First-principles data

With DFT-r2SCAN, we obtain for hexagonal Lu5Ga3 (space group P6_3/mcm, #193) an electrons per atom (filled shells, Lu 5d) of 2.0, a band centre from the Fermi level (filled shells, Lu 5d) of -1.63 eV, an electrons per atom (filled shells, Lu 4f) of 14, a band centre from the Fermi level (filled shells, Lu 4f) of -4.81 eV, an electrons per atom (filled shells, Ga 4s) of 1.1 and a band centre from the Fermi level (filled shells, Ga 4s) of -6.06 eV.

Calculations on Ti3ICl7 (space group Cm) with r2SCAN+U+rVV10 yield an electrons per atom (filled shells, Ti 3d) of 2.5, a band centre from the valence band top (filled shells, Ti 3d) of -2.61 eV, an electrons per atom (filled shells, I 5p) of 5.2, a band centre from the valence band top (filled shells, I 5p) of -3.22 eV, an electrons per atom (filled shells, Cl 3p) of 5.5 and a band centre from the valence band top (filled shells, Cl 3p) of -4.06 eV.

Calculations on trigonal La2NiPd3Al2 (space group P3m1, #156) with DFT-r2SCAN yield an electrons per atom (filled shells, La 5d) of 2.0, a band centre from the Fermi level (filled shells, La 5d) of -2.45 eV, an electrons per atom (filled shells, La 4f) of 0.2, a band centre from the Fermi level (filled shells, La 4f) of -2.13 eV, an electrons per atom (filled shells, Ni 3d) of 8.9 and a band centre from the Fermi level (filled shells, Ni 3d) of -1.72 eV.

Calculations on tetragonal CaIrSn5 (space group P4/mmm, #123) with DFT-r2SCAN yield an electrons per atom (filled shells, Ir 5d) of 8.2, a band centre from the Fermi level (filled shells, Ir 5d) of -3.14 eV, an electrons per atom (filled shells, Sn 5s) of 1.6, a band centre from the Fermi level (filled shells, Sn 5s) of -7.29 eV, an electrons per atom (filled shells, Sn 5p) of 2.6 and a band centre from the Fermi level (filled shells, Sn 5p) of -3.50 eV.

With DFT-r2SCAN, we obtain for tetragonal La2CoGaSn (space group P4/mmm, #123) an electrons per atom (filled shells, La 5d) of 2.1, a band centre from the Fermi level (filled shells, La 5d) of -2.29 eV, an electrons per atom (filled shells, La 4f) of 0.2, a band centre from the Fermi level (filled shells, La 4f) of -1.36 eV, an electrons per atom (filled shells, Co 3d) of 8.0 and a band centre from the Fermi level (filled shells, Co 3d) of -1.97 eV.

Calculations on tetragonal Ba2MgIn4Sn3 (space group P-4m2, #115) with DFT-r2SCAN yield an electrons per atom (filled shells, Sn 5s) of 1.4, a band centre from the Fermi level (filled shells, Sn 5s) of -7.67 eV, an electrons per atom (filled shells, Sn 5p) of 3.0 and a band centre from the Fermi level (filled shells, Sn 5p) of -3.10 eV.

Calculations on C5H6O4 (space group P-1) with r2SCAN+rVV10 yield an electrons per atom (filled shells, C 2p) of 2.5, a band centre from the valence band top (filled shells, C 2p) of -4.33 eV, an electrons per atom (filled shells, H 1s) of 0.6, a band centre from the valence band top (filled shells, H 1s) of -5.02 eV, an electrons per atom (filled shells, O 2p) of 4.7 and a band centre from the valence band top (filled shells, O 2p) of -3.38 eV.

With DFT-r2SCAN, we obtain for Y6AsO12 (space group R-3) an electrons per atom (filled shells, Y 4d) of 1.2, a band centre from the Fermi level (filled shells, Y 4d) of -2.31 eV, an electrons per atom (filled shells, As 4s) of 0.7, a band centre from the Fermi level (filled shells, As 4s) of -8.57 eV, an electrons per atom (filled shells, As 4p) of 1.2 and a band centre from the Fermi level (filled shells, As 4p) of -4.73 eV.

With r2SCAN+rVV10, we obtain for orthorhombic C4H3N3O (space group Pna2_1, #33) an electrons per atom (filled shells, C 2p) of 2.3, a band centre from the valence band top (filled shells, C 2p) of -5.73 eV, an electrons per atom (filled shells, H 1s) of 0.5, a band centre from the valence band top (filled shells, H 1s) of -7.86 eV, an electrons per atom (filled shells, O 2p) of 4.7 and a band centre from the valence band top (filled shells, O 2p) of -3.77 eV.

With r2SCAN+U+rVV10, we obtain for triclinic AgCu2PuCl8 (space group P-1, #2) an electrons per atom (filled shells, Ag 4d) of 9.8, a band centre from the valence band top (filled shells, Ag 4d) of -2.14 eV, an electrons per atom (filled shells, Cu 3d) of 9.6, a band centre from the valence band top (filled shells, Cu 3d) of -2.37 eV, an electrons per atom (filled shells, Pu 6d) of 2.2 and an electrons per atom (filled shells, Pu 5f) of 4.9.

With r2SCAN+rVV10, we obtain for triclinic C15H14N4O4 (space group P-1, #2) an electrons per atom (filled shells, N 2p) of 2.6 and a band centre from the valence band top (filled shells, N 2p) of -6.51 eV.

With r2SCAN+U, we obtain for monoclinic RbFeCrF6 (space group C2, #5) an electrons per atom (filled shells, F 2p) of 5.7 and a band centre from the valence band top (filled shells, F 2p) of -5.14 eV.

With DFT-r2SCAN, we obtain for hexagonal GdHTe (space group P-6m2, #187) an electrons per atom (filled shells, Gd 5d) of 2.1, an electrons per atom (filled shells, Gd 4f) of 7.1, a band centre from the valence band top (filled shells, Gd 4f) of -4.77 eV, an electrons per atom (filled shells, H 1s) of 1.2, a band centre from the valence band top (filled shells, H 1s) of -3.09 eV and an electrons per atom (filled shells, Te 5s) of 1.6.

Calculations on hexagonal Ti6SiBi2 (space group P-62m, #189) with DFT-r2SCAN yield an electrons per atom (filled shells, Bi 6p) of 3.8 and a band centre from the Fermi level (filled shells, Bi 6p) of -3.83 eV.

Calculations on Ce2SeCl2F2 (space group R-3m) with r2SCAN+rVV10 yield an electrons per atom (filled shells, Cl 3p) of 5.4, a band centre from the valence band top (filled shells, Cl 3p) of -3.71 eV, an electrons per atom (filled shells, F 2p) of 5.4 and a band centre from the valence band top (filled shells, F 2p) of -6.47 eV.

With r2SCAN+rVV10, we obtain for SbHSF10 (space group P21/c) an electrons per atom (filled shells, S 3p) of 1.8, a band centre from the valence band top (filled shells, S 3p) of -5.91 eV, an electrons per atom (filled shells, F 2p) of 5.4 and a band centre from the valence band top (filled shells, F 2p) of -2.16 eV.

With DFT-r2SCAN, we obtain for orthorhombic CuAgIn (space group Ima2, #46) an electrons per atom (filled shells, Cu 3d) of 9.8, a band centre from the Fermi level (filled shells, Cu 3d) of -3.15 eV, an electrons per atom (filled shells, Ag 4d) of 9.8, a band centre from the Fermi level (filled shells, Ag 4d) of -5.22 eV, an electrons per atom (filled shells, In 5s) of 1.3 and a band centre from the Fermi level (filled shells, In 5s) of -5.95 eV.

Calculations on tetragonal FrK2TaTe4 (space group I-42m, #121) with r2SCAN+rVV10 yield an electrons per atom (filled shells, K 3p) of 6.0, a band centre from the valence band top (filled shells, K 3p) of -13.91 eV, an electrons per atom (filled shells, Ta 5d) of 3.7, a band centre from the valence band top (filled shells, Ta 5d) of -1.89 eV, an electrons per atom (filled shells, Te 5s) of 1.8 and a band centre from the valence band top (filled shells, Te 5s) of -10.01 eV.

Calculations on orthorhombic RbCuZrTe2S (space group Cmcm, #63) with r2SCAN+rVV10 yield an electrons per atom (filled shells, Rb 4p) of 6.0, a band centre from the Fermi level (filled shells, Rb 4p) of -11.80 eV, an electrons per atom (filled shells, Cu 3d) of 9.7, a band centre from the Fermi level (filled shells, Cu 3d) of -2.74 eV, an electrons per atom (filled shells, Zr 4d) of 2.8 and a band centre from the Fermi level (filled shells, Zr 4d) of -3.34 eV.

With r2SCAN+rVV10, we obtain for monoclinic BaRhPtBi2 (space group P2_1/m, #11) an electrons per atom (filled shells, Ba 5p) of 6.0, a band centre from the Fermi level (filled shells, Ba 5p) of -13.71 eV, an electrons per atom (filled shells, Rh 4d) of 8.6, a band centre from the Fermi level (filled shells, Rh 4d) of -2.07 eV, an electrons per atom (filled shells, Pt 5d) of 9.2 and a band centre from the Fermi level (filled shells, Pt 5d) of -3.25 eV.

Calculations on tetragonal Ba2CuWO6 (space group I4/mmm, #139) with DFT-r2SCAN yield an electrons per atom (filled shells, O 2p) of 5.1 and a band centre from the valence band top (filled shells, O 2p) of -2.62 eV.

With DFT-r2SCAN, we obtain for orthorhombic Ba3Sr2Ca (space group Cmmm, #65) an electrons per atom (filled shells, Ba 5p) of 6.0 and a band centre from the Fermi level (filled shells, Ba 5p) of -14.59 eV.

Calculations on C30H8F10N4 (space group P-1) with r2SCAN+rVV10 yield an electrons per atom (filled shells, C 2p) of 2.4, a band centre from the valence band top (filled shells, C 2p) of -6.14 eV, an electrons per atom (filled shells, H 1s) of 0.7, a band centre from the valence band top (filled shells, H 1s) of -7.08 eV, an electrons per atom (filled shells, N 2p) of 3.3 and a band centre from the valence band top (filled shells, N 2p) of -5.24 eV.

Calculations on monoclinic Sr3CoMn2O9 (space group C2/m, #12) with r2SCAN+U yield an electrons per atom (filled shells, Co 3d) of 6.8, a band centre from the Fermi level (filled shells, Co 3d) of -4.85 eV, an electrons per atom (filled shells, Mn 3d) of 4.8, a band centre from the Fermi level (filled shells, Mn 3d) of -3.80 eV, an electrons per atom (filled shells, O 2p) of 5.1 and a band centre from the Fermi level (filled shells, O 2p) of -2.34 eV.